First-principles data

K3WOS3Cl (Pca21) by r2SCAN+rVV10 -> Pugh's ratio B/G 1.76, speed of sound (longitudinal) 3.53 km/s, shear-wave speed cs 2.01 km/s, mean sound velocity vm 2.23 km/s, Debye temperature θD 224 K, minimum lattice thermal conductivity κ_min 0.48 W/(m·K)